DFT results

A nearest-neighbor Al_Hf–Y_Hf pair in o-hafnia in Pca21 (charge -1, spin 1/2, about C1 symmetry, nucleus: O with 2 Hf at 2.05 to 2.09 Å and 1 Y at 2.13 Å, 2.93 Å from the atom with the most spin) was studied in DD-PBE0 on HSE06 geometries (remark: this charge is never the stable one; the electron may be partly the host's own; the sign means little, as η is near 1), where its ¹⁷O nuclear quadrupole coupling e²Qq/h equals 1.52 MHz.
Within GGA-PBEsol, the band of the O-H stretch of weakly hydrogen-bonded OH bonded to three La (the higher in wavenumber of 2 such; one mode per cell) at the reacting site after the step O-HfCl3* + H2O → O-HfCl2(OH)* + HCl (earlier: HfCl4 binds at O-H and loses Cl as HCl) on hydroxylated hexagonal La2O3(0001), with 10.0 OH per nm² (1.2 nm² cell) (remark: not checked against measurements; one of several forms of this termination; the product may have lower forms; rough, from few k-points) is found to have an in-plane infrared intensity I_x + I_y per cell of 50 km/mol.
OH adsorbed on Mo(110) precovered with 1.1 PhMe per nm² (1.75 nm² cell) was studied in r2SCAN+rVV10//rev-vdW-DF2 (remark: the same calculation in rev-vdW-DF2 missed its lab check on clean surfaces; the clean surface's cell may differ in width), where its change in E_ads with respect to the pristine surface (positive = less strongly bound) equals 0.06 eV.
The reaction Si-H* + Zr(NMe2)4 → Si-Zr(NMe2)3* + HNMe2 (ligand exchange on a hydrogen-ended surface) on (111)-oriented silicon with H termination (1 H per surface Si) (1.15 nm² cell) was studied in transition-state theory on r2SCAN+rVV10 (remark: not checked against measurements; a lower path may exist), where its log10 of the rate constant (s⁻¹) for reaction from the adsorbed state at 100 °C equals 5.9, its log10 of the rate constant (s⁻¹) for reaction from the adsorbed state at 200 °C equals 7.4, its log10 of the rate constant (s⁻¹) for reaction from the adsorbed state at 300 °C equals 8.4 and its log10 of the rate constant (s⁻¹) for reaction from the adsorbed state at 400 °C equals 9.1.
Within transition-state theory on PBEsol with r2SCAN+rVV10's prefactor, a single Zn adatom at a close-packed step of W(110) (remark: the same calculation in r2SCAN+rVV10 missed its lab check on barriers) is found to have a hopping rate per path for step descent at 25 °C of 76000 s⁻¹, a hopping rate per path for step descent at 100 °C of 2.4e+06 s⁻¹, a hopping rate per path for step descent at 250 °C of 1.3e+08 s⁻¹ and a hopping rate per path for step descent at 400 °C of 1.1e+09 s⁻¹.
An O atom (bonded to 2 Ga and 1 Zn; 2.62 Å from the defect) at interstitial H (charge -1; as H on metal; nearest metals Ga at 1.5 Å, Zn at 2.8 Å, Zn at 2.9 Å, Ga at 3.1 Å and Ga at 3.2 Å) in amorphous Ga-Zn oxide (Ga:Zn = 1:1) was studied in LAK on r2SCAN geometries (remark: such values missed their lab check; a learned potential made the glass; usually not the lowest form at this charge), where its electric quadrupole coupling constant C_Q of the O-17 nucleus equals 4.82 MHz.
Rh on Ti's site in Pb2ZrTiO6 in R3m was studied in r²SCAN (remark: the spin is unsure), where its Rh local moment for q = +1 (PAW sphere) equals 1.05 Bohr magnetons and its Rh local moment for q = 0 (PAW sphere) equals 0.64 Bohr magnetons.
An O atom (bonded to 4 In; 3.97 Å from the defect) at interstitial H (charge +1; as a hydroxyl; nearest metals Ga at 2.4 Å, Zn at 2.4 Å, Zn at 2.7 Å, In at 3.0 Å and In at 3.2 Å) in amorphous In-Ga-Zn-O (In:Ga:Zn = 3:1:1) was studied in HSE06 on r2SCAN geometries (remark: such values missed their lab check; a learned potential made the glass), where its electric quadrupole coupling constant C_Q of the O-17 nucleus equals -2.15 MHz.